DFT results

r2SCAN+rVV10 gives a surface O atom (bonded to 2 Zr, and to Hf of the adsorbate; level with the adsorbate-free surface's top heavy atom; one of 2 alike) beside reacted Hf(NMe2)4 (turned into C8H26HfN4 (with H2 from the slab, on O)) on hydroxylated m-ZrO2(001) slab with 7.5 bridge-bonded OH per nm² of surface (θ = 0.93 nm⁻²) (remark: other products may be lower) a shortest O–Zr bond length of 2.08 angstrom, a distance from O to its farthest bonded Zr neighbor of 2.25 angstrom and a substrate–adsorbate bond distance d(O–Hf) of 2.02 angstrom.